Sc₃H₂CO in #160 by DFT (PBE) => volume 11 Å³/atom
GdMn₂H₆ in #216 by r2SCAN meta-GGA => volume 8 Å³/atom